Task: estimate the DFT-r2SCAN result for the (100) face of Pt3Au2Cu4 (space group C2/m) (d_slab = 16.0 Å).
Answer: calculated band gap 0.00 eV

Task: estimate the DFT-HSE06 result for Sc3RhNi2Sn3 (space group P-62m) (remark: doubtful: it includes the strain energy of another functional's geometry).
Answer: energy of formation -0.83 eV/atom

Task: estimate the DFT-r2SCAN result for the (010) surface of CaZrO3 (space group Cmcm) (20.7 Å film).
Answer: calculated band gap 2.16 eV

Task: estimate the MACE-MPA-0 (machine-learned potential) result for Hf3Ti2NbCoSb2 (space group Amm2).
Answer: bulk modulus 142 GPa